Calculated properties

r2SCAN+U run on Cs3Cu4Mn(SO4)8 [P1] finished: μ_0M_s = 0.20 T